First-principles data

Ir1 La1 Ru1 Si2 [I-4m2, No. 119], (0 0 1) surface; DFT (PBEsol); work function: 2.13 eV
Al2 Mg1 N4 Si1 [Pmn21, No. 31]; r2SCAN meta-GGA; density: 3.22 g/cm³; energy above competing phases: 4 meV/atom; cohesive energy: 5.59 eV/atom
Cd1 Mn3 O8 Si2 [Pmn21, No. 31]; r2SCAN+U; bulk modulus: 126 GPa
Ag3In2(PO4)3 [C2/c]; r2SCAN+rVV10; calculated least direct gap: 1.80 eV
F7 Hf1 Y1 [P21, No. 4]; HSE06 hybrid DFT; calculated band gap: 9.22 eV
Hf1 Os4 Sc2 Ta1 [R-3m, No. 166], (02-21) surface; r2SCAN meta-GGA; surface energy: 3.04 J/m2
Nb6 O1 [P42/mnm, No. 136]; r2SCAN meta-GGA; energy of formation: -0.56 eV/atom
Ag2 Ca1 O4 Sn1 [C2/c, No. 15], (1 1 -1) surface; r2SCAN+rVV10; surface energy: 0.94 J/m2